Calculated properties

Q: What does PBEsol give for antipolar orthorhombic Pbca HfO2 with an erbium cation fraction of 6.25% and a compensating oxygen-vacancy concentration of 1.56% of O sites (clamped to the polar phase's (111) plane at 0% biaxial strain, in its own lowest orientation, one quasi-random Hf30Er2O63 cell) (remark: not checked against measurements)?
A: The energy relative to the polar Pca21 film is -10.9 meV per formula unit.